At the PBEsol level, MnIr3Al2 (P-3m1) (at 5 GPa) shows an electronic density of states near the Fermi level (within about 0.2 eV) of 0.350 states/eV per atom, a spin polarisation of the electronic states near the Fermi level of 90.77 %, a largest local magnetic moment (spin contribution) of 3.345 μ_B, a magnetocrystalline anisotropy energy E_MCA (positive favors an easy axis) of 0.290 meV per atom, a magnetocrystalline anisotropy constant K (K > 0 for an easy axis) of 3.530 MJ/m³ and an orbital magnetic moment of the most magnetic element of 0.078 μ_B.